Simulation summary

Compound	System	Functional	Remark	Quadrupole coupling C_Q of ⁷¹Ga [MHz]
low-density amorphous InGaZnO₄ (5.53 g/cm³)	Ga atom (bonded to 4 O; 3.69 Å from the defect) at interstitial H (charge -1; as H on metal; nearest metals In at 1.7 Å, Ga at 2.9 Å, In at 2.9 Å, Ga at 3.4 Å and Ga at 3.5 Å)	LAK on r²SCAN geometries	such values missed their lab check; a learned potential made the glass; usually not the lowest form at this charge; includes a lasting rearrangement of the glass; the sign means little, as η is near 1	18.2